Simulation summary

When ordered Sr1.5Ca1.5Ag2Zn (C2/m) is calculated with r2SCAN meta-GGA, the avg. distance from Ca to its 8 NNs is 3.280 Å and the avg. distance from Sr to its 8 NNs is 3.280 Å.
We ran r2SCAN meta-GGA on ordered Sr1.5Ca0.5PbSnO6 (P1) and found that its avg. distance from Ca to its 8 NNs is 2.593 Å.